Calculated properties

* water-induced Si-C bond scission in the Si(OH)₂F-CH₂SiH₃ cluster model of SiC or SiCO in aqueous solution, associative pathway in pure water, 3 extra explicit H2O: DLPNO-CCSD(T)/CBS//B3LYP-D4 plus ωB97M-V/SMD solvation (remark: this method missed its lab check; the change with temperature is unreliable) log10(k_Eyring/s⁻¹) per bond at 80 °C in pure water -16.0, log10(k_Eyring/s⁻¹) per bond at 160 °C in pure water -12.3
* gaseous YH, name: yttrium monohydride: ωB97M-V//ωB97X-D3(BJ) Y 5s contribution to the hole orbital after ionisation without geometry relaxation 76 %, Y 4d contribution to the hole orbital after ionisation without geometry relaxation 13 %, share of the vertical-ionization hole orbital not accounted for by the isolated atoms' occupied shells 8 %, r_rms (ionized orbital, vertical ionization) 2.1 Å
* beta-magnesium silver antimonide [No. 129], after r2SCAN structural relaxation: PBEsol + Boltzmann transport with a constant mean free path (remark: the same calculation in r2SCAN missed its lab check) apparent charge-carrier density from the modulus of the mean Hall constant at 295 K 1.75 ×10²² cm⁻³, 295 K Hall mobility per nm of MFP 0.745 cm2/V·s
* SiH3N(C(CH3)(NCH3))(CH3) adsorbed on Si-terminated IrSi(011) (axes b < a < c): optB88-vdW//rev-vdW-DF2 (remark: the same calculation in rev-vdW-DF2 missed its lab check on binding energies; some starts fell apart, so it may be short-lived) harmonic-oscillator adsorption free energy at 10 Pa, 200 °C -0.33 eV, harmonic-oscillator adsorption free energy at 10 Pa, 300 °C -0.04 eV, harmonic-oscillator adsorption free energy at 10 Pa, 400 °C 0.26 eV
* β-phase Si₃N₄(0001) with surface group densities of 6.0 nm⁻² (NH₂) and 6.0 nm⁻² (NH), reaction N-H* + Si(nPr)Cl3 → N-Si(nPr)Cl2* + HCl (first ligand exchange), slab model with a 1.50 nm² lateral cell: r2SCAN+rVV10 (remark: this method missed its lab check on barriers; other bonds change too) energy barrier of the reverse surface reaction, from adsorbed products 1.21 eV, overall energy barrier including desorption (largest rise from any state to a later one) 1.05 eV
* near-interface trivalent silicon (two Si back bonds, one O back bond), Al₂O₃ on Si(001), 0.6 Å into the Si from interface 2, the lower (001) face of Si against Al2O3, total charge 0, reaction: Si• + H2O → Si-OH + H: LC-ωPBE (remark: one path at one site in one model; the molecule starts bonded to another atom; the released atom ends up bonded, not free; an end point may not be fully relaxed; not checked against measurements) energy change from the isolated neutral dangling bond and gaseous H₂O to the initial state -0.93 eV
* dissociative electron attachment to gas-phase RhHCl yielding RhCl⁻ + H: ωB97M-V//ωB97X-D3(BJ) (remark: not checked against measurements; spin-contaminated) thermochemical threshold at 0 K 0.95 eV
* a-InGaO (In:Ga = 1:1), O atom (bonded to 3 In and 1 Ga; 3.33 Å from the defect) at an O vacancy holding one H (charge -1; as H on metal; the missing O was bonded to 3 In and 1 Ga; nearest metals Ga at 1.7 Å, In at 1.8 Å, In at 2.5 Å, Ga at 3.6 Å and Ga at 3.7 Å): HSE06 on r2SCAN geometries (remark: such values missed their lab check; a learned potential made the glass; metals trap two of the electrons, and in HSE06 such forms are almost never as stable as charge +1) ¹⁷O QCC (C_Q) -1.42 MHz
* the reaction RhH(PF3)4(g) + SiH2Cl2(g) → RhSi(s) + 4 PF3(g) + 1/2 H2(g) + 2 HCl(g): optB88-vdW//rev-vdW-DF2 (remark: this method missed its lab check, putting depositions too far uphill) reaction energy (electronic) 1.86 eV, reaction free energy at 200 °C with each gas at 1 bar -1.53 eV, reaction free energy at 300 °C with each gas at 1 bar -2.17 eV, reaction free energy at 400 °C with each gas at 1 bar -2.80 eV
* amorphous In-Zn oxide (In:Zn = 5:1), In atom (bonded to 5 O; 2.84 Å from the defect) at interstitial H (charge -1; as a hydroxyl; nearest metals Zn at 2.5 Å, In at 2.6 Å, In at 2.8 Å, In at 2.9 Å and In at 2.9 Å): r²SCAN (remark: not checked against measurements; a learned potential made the glass; it may ionize in a larger cell; metals trap two of the electrons, and in HSE06 such forms are almost never as stable as charge +1; includes a lasting rearrangement of the glass; without the cell's charged background, about 0.2 eV higher per unit of positive charge; with the core hole its sign may differ) In 1s binding energy shift in the initial-state approximation, relative to the In mean in the pristine film 0.33 eV, ΔE_B(In 1s, initial state) with respect to the same site in the defect-free cell 0.24 eV
* amorphous SiO2, reaction Si-O + HF → Si-F + H-O of one molecule with one Si-O bond, at one 1.63 Å bond picked for a low transition state, with the attacked Si bonded to 4 O, and the leaving O to 2 Si at an angle of 125° to the bond: rev-vdW-DF2 on r2SCAN+rVV10 geometries (remark: the same calculation in r2SCAN+rVV10 missed its lab check on reaction energies; a learned potential made the glass) net reaction energy E_rxn (reference: molecule in vacuum and empty glass matrix, negative values favorable) -0.67 eV
* non-crystalline In–Ga–Zn oxide with [In]:[Ga]:[Zn] = 4:2:3, Ga atom (bonded to 4 O; 3.47 Å from the defect) at interstitial H (charge -1; as H on metal; nearest metals Zn at 1.7 Å, In at 2.0 Å, Ga at 2.5 Å, Zn at 3.0 Å and In at 3.1 Å): r²SCAN (remark: such values missed their lab check; a learned potential made the glass; usually not the lowest form at this charge; includes a lasting rearrangement of the glass) ⁷¹Ga QCC (C_Q) 16.0 MHz, η (EFG) 0.58